tetragonal Hf<sub>2</sub>TiCrN<sub>4</sub> in I-4m2, #119, Fe-on-Cr substitution, 1-in-4 replacement; GGA-PBEsol; ΔE<sub>sub</sub>: 0.7 eV
SnPt2SSe5 in P3m1; rVV10; DOS within ~0.4 eV of E<sub>F</sub>: 0.204 states/eV per atom